Calculated properties

Calculations on the reaction SiH3CH3(g) → SiH3* + CH3* (dissociative adsorption) at the two atoms of one dimer (bare Si and bare Si) on otherwise H-covered Si(001) with a (2×1) reconstruction (2.36 nm² cell) with r2SCAN+rVV10 (remark: not checked against measurements) yield an E$_{ads}$ of the unreacted molecule (negative = bound) of -0.48 eV and an energy of the product relative to the separated reactants of -2.37 eV.
With HSE06-D3(BJ)//r2SCAN+rVV10, we obtain for the etch step (*O)SiF3 + NH3(g) → *OH + SiF3(NH2)(g) (NH3 breaking the last Si-O back bond; once the site has reacted with 2 HF) on a-SiO$_{2}$ (4.1 OH/nm²) (at the Si that starts bonded to F at 1.56, F at 1.57, F at 1.57 and O at 1.60 Å, whose 1.60 Å bond breaks, 1.45 nm² cell) (remark: not checked against measurements; one patch of a glass that a learned potential made; one site of one small amorphous model; the surface is metastable, as it has a lower form) an adsorption energy ΔE$_{ads}$ of the unreacted species (more negative = more strongly bound) of -0.92 eV, a ΔE$_{rxn}$ with reactants and products at infinite separation of 0.52 eV, a final-state energy relative to the separated reactants (products still adsorbed) of -0.02 eV and a desorption energy E$_{des}$ of the volatile product of 0.55 eV.
Calculations on the reaction SiH3CH3(g) → SiH2CH3* + H* (dissociative adsorption; SiH2CH3 goes to the Ge atom and H to the Si atom) at the two atoms of one dimer (bare Si and bare Ge) on otherwise H-covered Si(001) with a (2×1) reconstruction (2.36 nm² cell) with RPBE//r2SCAN+rVV10 (remark: not checked against measurements) yield an E$_{ads}$ of the unreacted molecule (negative = bound) of -0.01 eV and an energy of the product relative to the separated reactants of -1.39 eV.
With r2SCAN+rVV10, we obtain for the etch step CH3Cl(g) → CH3 (on 1 N) + Cl (on 1 Si), with the surface's N-Si parted (CH3Cl breaking its C-Cl bond) on bare (10$\bar{1}$0) surface of β-Si$_{3}$N$_{4}$ (1.32 nm² cell) (remark: not checked against measurements) an adsorption energy ΔE$_{ads}$ of the unreacted species (more negative = more strongly bound) of -1.23 eV and an E(product) − E(separated reactants) of -4.27 eV.
Calculations on the ligand transfer F* + Al(CH3)3 → CH3* + AlF(CH3)2, which hands CH3 to a top Zn atom (originally bonded to 5 F) on ZnF$_{2}$ (110) (1.65 nm² cell) with rev-vdW-DF2//r2SCAN+rVV10 (remark: not checked against measurements) yield an adsorption energy E$_{ads}$ prior to reaction, with negative values for exothermic adsorption of -1.38 eV and a ΔE (separated reactants → separated products) of -0.05 eV.